Crystal & Space group & Functional & Remark & Mean electron effective mass [electron masses] \\
\hline
ScMg3AlO6 & R3m & DFT-HSE06 & - & 0.44 \\
Ga2In2S3Se & R3m & HSE06+D3(BJ) & - & 0.17 \\
AlAsO4 & F-43m & DFT-PBEsol & - & 0.51 \\
Cd3SnTe4 & I-42m & MGGAC & doubtful & 0.49 \\
LiC2N3 & Cmcm & r2SCAN+D3(BJ) & - & 1.03 \\
KCsS2 & Imm2 & DFT (LDA) & - & 0.69 \\
magnesium hexafluorostannate (MgSnF6) & Fm-3m & DFT-PBEsol & - & 0.61 \\
Cd2I3Cl3 & C2 & N12 & - & 1.14 \\
Hg3Cd3Se2Te4 & C222 & r2SCAN+D3(BJ)-ATM & doubtful: the gap is so narrow that the bands may be inverted & 0.02 \\
magnesium molybdate (MgMoO4) & Cmcm & TASK & doubtful & 3.41 \\
GaAl2Sc3N6 & P3m1 & vdW-DF2 & - & 0.30 \\
ZnCd2MgSe4 & P3m1 & OFR2 & - & 0.11 \\
BaRaTe6 & P-4 & WC & - & 0.19 \\
Al3InPSb3 & Pmm2 & OFR2 & - & 0.13 \\
TaGaBaO5 & C2/c & vdW-DF-cx & - & 0.66 \\
GeSb2S4 & R-3m & r2SCAN+rVV10 & - & 0.23 \\
Pb2SbAsO4I2 & Amm2 & DFT-PBEsol & doubtful: two programs disagree under PBEsol & 0.36 \\
ZnSr2O2Cl2 & I4/mmm & DFT-PBEsol & - & 0.37 \\
CsB3S5 & P1 & mBEEF & - & 1.27 \\
LiSeAsS & Pm & vdW-DF2 & - & 0.27 \\
AgKBr2 & P4/nmm & DFT-PBEsol & - & 0.27 \\
Bi2Ba2O2Te3 & C2/m & optB88-vdW & doubtful & 0.26 \\
B4P2AsSb & P3m1 & WC & doubtful: the gap is so narrow that the bands may be inverted & 0.35 \\
TlCaSbBr3Cl3 & P1 & DFT (LDA) & - & 1.15 \\